{"compound": "a-InGaZnO4 at a low density of 5.24 g/cm³", "system": "O atom (bonded to 2 In and 1 Ga; 3.71 Å from the defect) at an O vacancy holding one H (charge +1; as H on metal; the missing O was bonded to 2 In and 2 Zn; nearest metals In at 2.2 Å, Zn at 2.3 Å, Zn at 3.2 Å, In at 3.3 Å and Ga at 3.5 Å)", "method": "r²SCAN", "remark": "not checked against measurements; a learned potential made the glass; includes a lasting rearrangement of the glass; without the cell's charged background, about 0.2 eV higher per unit of positive charge; with the core hole its sign may differ", "initial-state O 1s core-level shift (CLS) from the mean O binding energy in the defect-free film [eV]": -0.29, "initial-state oxygen 1s core-electron binding energy minus that of the same atom without the defect [eV]": 0.06}
{"compound": "amorphous In-Ga-Zn oxide (In:Ga:Zn = 1:3:6)", "system": "O atom (bonded to 1 Ga and 2 Zn; 3.01 Å from the defect) at an O vacancy (charge +2; the missing O was bonded to 1 Ga and 2 Zn; nearest metals Ga at 1.8 Å, Zn at 2.6 Å, Zn at 3.0 Å, Zn at 3.3 Å and Zn at 3.5 Å)", "method": "r²SCAN", "remark": "not checked against measurements; a learned potential made the glass; includes a lasting rearrangement of the glass; without the cell's charged background, about 0.2 eV higher per unit of positive charge; with the core hole its sign may differ", "initial-state O 1s core-level shift (CLS) from the mean O binding energy in the defect-free film [eV]": -0.26, "initial-state oxygen 1s core-electron binding energy minus that of the same atom without the defect [eV]": 0.00}